Computed values

Within r²SCAN on HSE06 geometries, Tc incorporated on the Hf sublattice in m-hafnium dioxide (q = +2, S = 1/2, approximately C1 symmetry) is found to have a net spin on all the Hf atoms of 0.02 electrons, a net spin on all the O atoms of 0.19 electrons and a net spin on all the Tc atoms of 0.79 electrons.